Crystal; Case; Method; Remark; G_ads (harmonic), 10 Pa, 200 °C [eV]; G_ads (harmonic), 10 Pa, 300 °C [eV]; G_ads (harmonic), 10 Pa, 400 °C [eV]
AlCpI2 adsorbed on Al/Cu-terminated θ-CuAl2(101); -; optB88-vdW//rev-vdW-DF2; the same calculation in rev-vdW-DF2 missed its lab check on binding energies; -0.69; -0.42; -0.15
Al(iPr-amd)(C₂H₅)₂ adsorbed at the Al-terminated NiAl(100) surface; iPr-amd: N,N'-diisopropylacetamidinate; r²SCAN+rVV10//rev-vdW-DF2; "the same calculation in rev-vdW-DF2 missed its lab check on binding energies; a bond is so stretched that an adsorbate may be little more than its pieces"; -0.68; -0.31; 0.06